Ge2BiGaTe5 (space group P3m1); rVV10; volume 30.5 Å³/atom
ordered Ga0.5Al0.5N (space group R3m, No. 160), at 3 GPa; MACE-MPA-0 (machine-learned potential); volume 11.0 Å³/atom